Computed values

Task: estimate the binary-encounter-Bethe (BEB) theory on Hartree-Fock orbitals with an ωB97M-V threshold result for gaseous Mo(cod)(CO)4 (name: tetracarbonyl(1,5-cyclooctadiene)molybdenum) (remark: not checked against measurements; Hartree-Fock's electronic state may differ from DFT's).
Answer: σ_ion (total, electron impact, 8 eV) 0.208 Å², σ_ion (total, electron impact, 10 eV) 1.28 Å², σ_ion (total, electron impact, 12 eV) 2.67 Å², σ_ion (total, electron impact, 15 eV) 5.08 Å², σ_ion (total, electron impact, 20 eV) 10.9 Å² and σ_ion (total, electron impact, 30 eV) 21.4 Å²

Task: estimate the HISS + transition-state theory with a kT/h prefactor result for regular Zn-O bonding site near the all-amorphous interface of HfO₂ on InGaZn₄O₇ (0.2 Å into the amorphous HfO2 from interface 1, total charge 0, reaction: among the atoms of Zn-O + H2O, a step that breaks O-Hf and O-H and forms Ga-O, Zn-O, Zn-O, O-Hf and O-H) (remark: one path at one site in one model; a more direct path may be much lower; an end point may not be fully relaxed; the products have a lower arrangement; not checked against measurements).
Answer: zero-point-corrected log10 of the reverse reaction rate in s⁻¹ at 125 °C 10.4 and zero-point-corrected log10 of the reverse reaction rate in s⁻¹ at 400 °C 11.6

Task: estimate the r²SCAN-D4//ωB97X-D3(BJ) result for the gas-phase dissociative ionization e⁻ + AlMe2(OH) → AlMe(OH)⁺ + CH3 + 2 e⁻ (remark: not checked against measurements).
Answer: thermodynamic threshold energy at 0 K 9.97 eV

Task: estimate the rev-vdW-DF2 with spin-orbit coupling result for the MoS₂/Ga₂S₃ heterobilayer with polar α-In₂Se₃-type Ga₂S₃ (2×2 overlayer on a (√3×√3)R30° polar substrate strained to fit, octahedral side up, substrate P↓ (away from MoS₂)) (remark: not checked against measurements).
Answer: valence band offset (MoS₂ VBM minus polar-layer VBM) 0.951 eV and valence band edge Ev of MoS₂ referenced to the vacuum level beneath the polar layer -4.700 eV

Task: estimate the r2SCAN result for Ni-site Si at the commensurate NiAl(110)/TaN(0001) heterointerface, with TaN in the WC structure type and Ta-terminated (solute coverage 1 atom per 1.51 nm², 13:20 coincidence cell, 16.1° rotation, TaN strained 1.5% and -0.6%) (remark: not checked against measurements; an idealized interface, with no sites tried inside the TaN; the host has moments that may be an artifact; the conductor would break within itself first).
Answer: free-surface segregation energy (substitutional, bulk NiAl reference, solute on the NiAl fracture face, negative = binding) -1.44 eV

Q: What does r2SCAN give for Al solute at the Σ9(221)[11̄0] STGB in fcc Rh (most favorable segregation site, 1 solute per 0.87 nm²)?
A: The distance from the Al solute to the nearest Rh atom is 2.63 Å, the net atomic charge of the Al solute (Bader) is 2.13 e and the volume of the Voronoi polyhedron around the Al solute is 13.7 Å³.

Q: What does r2SCAN give for an SnS-type monolayer of GeSe (at -1% biaxial strain, relaxed from a polar start) (remark: not checked against measurements)?
A: The 2D normal stress along the armchair axis (tension positive, compression negative) is -0.35 N/m and the 2D stress in the zigzag direction (tensile positive) is -0.69 N/m.

Task: estimate the rev-vdW-DF2 on r²SCAN+rVV10 geometries result for one Ar atom in densified non-crystalline SiO₂ (at one supercell's bottleneck, ringed by 10 Si and 10 O atoms and centred 1.99 Å from the nearest atom of the empty host, with a closest Ar–O contact of 2.53 Å) (remark: not checked against measurements; the glass is a bond-switching model).
Answer: activation energy for permeation, from the gas phase to the top of the easiest path through the glass 2.49 eV and energy barrier for diffusion along the easiest path through the glass (highest point minus lowest-energy site) 2.31 eV

Q: What does PBEsol give for Ce-substituted Pca2₁ ZrO₂, 6.25% of cation sites (one Zr₃₀Ce₂O₆₄ quasi-random supercell as a single-domain (001) film, equibiaxial strain of -3%, Voigt axes set with 1 on the long axis and 3 on the polarization vector counted from the fluorite structure) (remark: not checked against measurements; functionals disagree widely)?
A: The d33,f along the film normal is -1.63 pm/V.

Task: estimate the r2SCAN result for an O atom (bonded to 3 In and 1 Ga; 2.77 Å from the defect) at an O vacancy (charge 0; the missing O was bonded to 4 In; nearest metals In at 1.8 Å, In at 2.2 Å, In at 2.3 Å, In at 2.4 Å and Ga at 3.6 Å) in amorphous In-Ga oxide (In:Ga = 3:1) (remark: such values missed their lab check; a learned potential made the glass).
Answer: ¹⁷O C_Q -3.15 MHz and ηQ 0.70

Task: estimate the RPBE on rescaled r²SCAN geometries result for O trapped at a vacancy in W (Pm-3n) (the lowest of the inequivalent W sites, O next to 4 W, including the vacancy's formation, O taken from O2 gas) (remark: not checked against measurements).
Answer: solution energy E_sol excluding zero-point energy 1.95 eV and energy of solution corrected for zero-point vibrations using r2SCAN frequencies 1.97 eV

Q: What does HSE06 on r²SCAN geometries give for an In atom (bonded to 5 O and 1 H; to 6 O without the defect; 2.13 Å from the defect) at an O vacancy holding one H (charge +1; as H on metal; the missing O was bonded to 1 In and 2 Ga; nearest metals Ga at 1.8 Å, Ga at 2.2 Å, In at 2.5 Å, Ga at 2.8 Å and In at 3.6 Å) in In-Ga-O in the amorphous phase (In:Ga at. ratio 1:1) (remark: such values missed their lab check, which had only other elements; a learned potential made the glass)?
A: The ¹¹⁵In quadrupolar coupling constant C_Q is 261 MHz.